Calculated properties

reaction O2* → 2 O* on Ru(0001) precovered with 1.3 chd per nm², 1.59 nm² cell, chd: 1,3-cyclohexadiene by harmonic transition-state theory on rev-vdW-DF2 (remark: this method missed its lab check on clean surfaces' barriers; an adsorbed state may be short-lived; the search may have missed a lower arrangement of the layer; the saddle is mainly another motion than the bond's breaking) -> log10(k1/s⁻¹), forward step, T = 200 °C 12.6, log10(k1/s⁻¹), forward step, T = 300 °C 12.6, log10(k1/s⁻¹), forward step, T = 400 °C 12.6